DFT results

Task: estimate the r²SCAN molecular dynamics result for the recoil ejection of SiO(CH3) from the surface of α-cristobalite SiO₂(101) with 4.9 OCH₃ per nm² (entire SiO(CH₃) fragment knocked perpendicularly away from the surface, initially held by 3 Si–O bonds with its Si atom 3.33 Å lower than the highest atom, lateral cell area 1.63 nm², 0 K) (remark: not checked against measurements).
Answer: est. post-escape outward K.E. of SiO(CH₃) (recoil energy 31.68 eV) 6.16 eV and est. post-escape outward K.E. of SiO(CH₃) (recoil energy 35.42 eV) 12.35 eV